Computed values

r²SCAN predicts that the (109) surface of Rh4PdCu4Zn7Ge2 [P4/mmm] has a r²SCAN adsorption energy E_ads of molecularly adsorbed H₂ of -0.29 eV.
r²SCAN predicts that the (010) face of monoclinic wolframite NbO₄Sc has a r²SCAN adsorption energy E_ads of molecularly adsorbed H₂ of -0.14 eV.